Calculated properties

Compound  Space group  System  Functional  Remark  ΔE_sub [eV]
tetragonal Hf₂Si  I4/mcm  zirconium on the hafnium site, 1 out of 16  HSE06  -  -0.09
hexagonal ZnLaSi  P6̄m2  lithium on the zinc site, 1 out of 8  r2SCAN  -  0.70
tetragonal LiBr  P4₂/mnm  selenium on the bromine site, 1 out of 16  HSE06  doubtful: it includes the strain energy of another functional's geometry  2.72
triclinic TeSe₃O  P1  iodine on the selenium site (site 4 of 6), 1 out of 18  r2SCAN  -  0.26
trigonal AlGaAsSb  P3m1  bismuth on the antimony site (next to 4 Ga), 1 out of 9  MACE-MPA-0 (machine-learned potential)  -  0.48
tetragonal ZnCuBa₂O₄  P4/mmm  aluminum on the copper site, 1 out of 4  PBEsol  -  -4.34
TiSi2-type Al₂Ru  -  copper on the ruthenium site, 1 out of 8  r2SCAN+rVV10  -  2.99
tetragonal AlCuPt₂  P4/mmm  calcium on the platinum site, 1 out of 16  HSE06  -  2.19
trigonal Fe₂Si  P3̄m1  molybdenum on the silicon site, 1 out of 12  PET-OMat-S (machine-learned potential)  -  1.55
hexagonal Mo₂CSi  P6̄m2  niobium on the molybdenum site, 1 out of 18  LDA  doubtful: it includes the strain energy of another functional's geometry  -0.11
MnIr2Co  P4/mmm  Cr substituting for Mn, 1 in 8  BEEF-vdW  doubtful: it includes the strain energy of another functional's geometry  -0.30
monoclinic Pb₅S₂Te₃  C2/m  arsenic on the tellurium site (site 1 of 2), 1 out of 9  WC  doubtful: it includes the strain energy of another functional's geometry  1.21
monoclinic Al₃Ga₄InSb₈  Cm  arsenic on the antimony site (site 2 of 8), 1 out of 24  HSE06  -  -0.49
tetragonal CuAu₅Mg₄  P4/mmm  lithium on the magnesium site (8-fold site), 1 out of 16  MS-PBEl  doubtful: it includes the strain energy of another functional's geometry  0.20
orthorhombic Hf₄SiN₂  Cmcm  indium on the silicon site, 1 out of 4  rev-vdW-DF2  doubtful: it includes the strain energy of another functional's geometry  1.97
monoclinic Sn₂Au  C2/c  bismuth on the tin site, 1 out of 16  PET-MAD-S 1.6 (machine-learned potential)  -  -0.05
trigonal Cr₂MnSrO₈  P3̄  molybdenum on the chromium site, 1 out of 6  r2SCAN  not the ground state; doubtful  -1.02
trigonal Al₈AsSb₇  P3m1  phosphorus on the antimony site (site 2 of 7), 1 out of 21  r2SCAN+D3(BJ)  -  -0.72
orthorhombic SnZrS₃Se  Imm2  niobium on the tin site, 1 out of 4  HSE06  -  -2.23
Nb2C  Pnma  Ta substituting for Nb (site 2 of 2), 1 in 16  r2SCAN+SOC  doubtful: it includes the strain energy of another functional's geometry  -0.11
triclinic Sn₂Li₂Se₃  P1̄  gallium on the tin site, 1 out of 10  r2SCAN+rVV10+SOC  -  0.60
triclinic ZnBaP₂O₇  P1̄  rubidium on the barium site, 1 out of 4  PBEsol  -  5.30
LaSbP2  Cm  Ba substituting for La, 1 in 9  PET-OMat-S+D3(BJ) (machine-learned potential)  -  1.81
Co3PtAl4  P4/mmm  Ge substituting for Al, 1 in 16  BEEF-vdW  doubtful: it includes the strain energy of another functional's geometry  1.36
monoclinic Ga₂S₃  -  beryllium on the gallium site (site 2 of 2), 1 out of 12  PET-OMat-S (machine-learned potential)  -  0.33
monoclinic Ag₂Rb₂GeS₄  C2/c  sodium on the silver site (site 1 of 2), 1 out of 8  r2SCAN  -  -1.57
monoclinic AlIn₃Sc₂N₆  P2/m  germanium on the indium site (site 1 of 2), 1 out of 6  HSE06  doubtful: it includes the strain energy of another functional's geometry  1.10
Sr2Ir4InGe3  C222  As substituting for Ge (4-fold site), 1 in 9  r2SCAN  -  0.09
ZnSiPAs  I212121  Bi substituting for P, 1 in 8  r2SCAN  -  1.80
monoclinic ZnBa₂O₂Cl₂  C2/m  antimony on the zinc site, 1 out of 6  PBEsol+D3(BJ)  doubtful: it includes the strain energy of another functional's geometry  2.47
IrB  P-6m2  C substituting for B, 1 in 18  PBEsol  -  2.60
monoclinic In₂AgSbTe₂  Cm  lead on the indium site, 1 out of 12  r2SCAN  -  0.76